DFT results

## Be₂TeS in P2/m
PBEsol+D3(BJ) results
ΔE_f: -0.6 eV/atom

## MgZnCuInS4 in I-4
r2SCAN+D3(BJ)-ATM results
ΔE_f: -1.0 eV/atom

## MnCo₃ in Pm3̄m
DFT-HSE06 results
remark: doubtful: it includes the strain energy of another functional's geometry
ΔE_f: -0.2 eV/atom

## Ga₇P₂As₂Sb₃ in R3m
DFT-PBEsol results
ΔE_f: -0.2 eV/atom

## Be₄Zn₂S₃Se₃ in P3m1
DFT-PBEsol results
ΔE_f: -0.8 eV/atom

## CsRbCa₂Sb₂ in P4mm
PET-MAD-S 1.6 (machine-learned potential) results
ΔE_f: -1.0 eV/atom

## Mo₂VC₂ in R3̄m
DFT-r2SCAN results
ΔE_f: -0.3 eV/atom

## In₃Bi₃S₂Se₂Te₅ in Cm
rVV10 results
ΔE_f: -0.3 eV/atom